{"formula": "hexagonal gallium nitride", "case": "interstitial Zn, neutral", "xc": "r²SCAN", "nearest-neighbor Zn–N distance [angstrom]": 1.98, "k_stretch(Zn–N) for the nearest N [eV/Å²]": 8.0, "distance from Zn to each of its 2nd to 3rd closest N neighbors [angstrom]": 2.15, "radial force constant kr between Zn and each of the 2nd to 3rd closest neighbouring N atoms [eV/Å²]": 2.9, "nearest-neighbor Zn–Ga distance [angstrom]": 2.20, "k_stretch(Zn–Ga) for the nearest Ga [eV/Å²]": 13.0}
{"formula": "hydroxylated α-Al2O3(0001) (15.3 bridging OH/nm²)", "case": "band of the symmetric Mo-F stretch of F bonded to Mo (mixed with the Al-O stretch of OH bonded to two Al; bend of OH bonded to two Al; one mode per cell) at the reacting site before the step O-H* + O-MoF5* → (O)2MoF4* + HF (earlier: MoF6 binds at O-H and loses F as HF), 1.4 nm² cell", "xc": "GGA-PBEsol", "remark": "such values missed their lab check in r2SCAN+rVV10; less sure, as it couples to atoms that were held", "harmonic vibrational wavenumber ν̃ [cm^-1]": 673}
{"formula": "Rh_6/α-cristobalite SiO2(101) with 4.9 single Si–OH groups per nm²", "case": "lowest form found, unreacted with the surface", "xc": "rev-vdW-DF2", "remark": "the same calculation in r2SCAN+rVV10 missed its lab check; may include a change of the surface itself; the intact adatom is only metastable", "average adatom–adatom binding energy per atom of the cluster, isolated-adatom reference (positive = attractive) [eV]": 2.08}
{"formula": "2H-aluminum nitride", "case": "Ga dopant on an Al site neighboring a Ca dopant on an Al site, charge +1, spin 1, about C1 symmetry, nucleus: Al with 4 N at 1.86 to 1.91 Å, 5.27 Å from the atom with the most spin", "xc": "HSE", "²⁷Al CQ [MHz]": 6.58, "EFG asymmetry parameter η": 0.51, "Voronoi spin population of the atom [electrons]": -0.004, "s-orbital spin population in the atom's PAW sphere [electrons]": -0.003, "p-orbital spin population in the atom's PAW sphere [electrons]": -0.006, "Nd↑ − Nd↓ in the atom's PAW sphere [electrons]": 0.003}
{"formula": "grain boundary diffusion of N in bcc W along the Σ3(111)[1-10] symmetric tilt boundary", "xc": "r²SCAN", "remark": "this method missed its lab check", "relative stability of substitutional N (energy above the lowest-energy N state there) [eV]": 1.89, "interstitial nitrogen energy relative to the most stable nitrogen state there [eV]": 0.00}
{"formula": "zinc substituting for silicon near the interface of amorphous SiO2 on amorphous InGaZnO4", "case": "2.1 Å into the amorphous SiO2 from interface 2, at a site bonded to 4 O", "xc": "r²SCAN", "remark": "one site in one model; a metastable level in HSE06; includes a wider rearrangement of the stack; involves a charge at which the stack's own anions bond to each other; not converged with the cell's size; the same calculation in HSE06 missed its lab check", "Fermi level above the amorphous InGaZnO4 VBM at which charge states 0 and -1 have equal formation energy [eV]": 0.81}
{"formula": "monoclinic gallium oxide", "case": "Be dopant on a Ga site neighboring a Be dopant on a Ga site, charge -1, spin 1/2, on the Ga site with 4 O at a mean 1.84 Å and the Ga site with 4 O at a mean 1.84 Å, about Cs symmetry, nucleus: Ga with 4 O at 1.83 to 1.87 Å, 3.45 Å from the atom with the most spin, mean of 2 alike", "xc": "PBEsol on HSE06 geometries", "remark": "the isotropic part lacks core polarization", "gallium-69 contact hyperfine constant [MHz]": -13.5, "axial hyperfine coupling constant b of ⁶⁹Ga (with A∥ = a + 2b) [MHz]": 0.55}
{"formula": "amorphous In-Ga-Zn oxide (In:Ga:Zn = 3:1:1)", "case": "In atom (bonded to 4 O; to 5 O without the defect; 2.24 Å from the defect) at an O vacancy (charge 0; the missing O was bonded to 2 In and 1 Ga; nearest metals In at 1.6 Å, Ga at 1.7 Å, In at 2.2 Å, In at 3.1 Å and Zn at 3.5 Å)", "xc": "r²SCAN", "remark": "such values missed their lab check, which had only other elements; a learned potential made the glass", "C_Q (e²qQ/h) of ¹¹⁵In [MHz]": 282, "EFG asymmetry parameter η": 0.59}